Simulation summary

Calculations on alpha-Cr (sheared by +6.75% between the [001] and [110] axes) with BLYP yield a mean density of states in a window of roughly ±0.2 eV centred on E_F of 0.758 states/eV per atom, an avg. Fermi velocity v_F of 5.091 10⁵ m/s, a total energy per atom referenced to zero strain of 13.12 meV/atom and a τ of 5.852 GPa.
With PBEsol+DMFT, we obtain for tetragonal Ba1 Co2 Ga2 (space group #139) a largest local d moment surviving at long times in the paramagnet of 0.188 Bohr magnetons, a max. d-shell μ_inst of 1.419 Bohr magnetons and a quasi-particle mass in units of the bare band mass of 1.361.